DFT (r2SCAN) gives substitution of Si by C at the coherent interface formed by C54 TiSi2(001) and the O-terminated (0001) surface of α-quartz SiO2 (substituting for Si 1.2 Å from the interface plane, 1 solute per 0.59 nm², 1:1 surface-cell match, 0.1° rotation, SiO2 strained -2.9% and -3.4%, a < b < c setting) (remark: not checked against measurements; an idealized interface, with no sites tried inside the SiO2; the solute relaxes over 1 Å off that site) a segregation energy from its most stable form, off the lattice sites beside an empty Si site, in bulk TiSi2 (negative if bound) of -2.96 eV.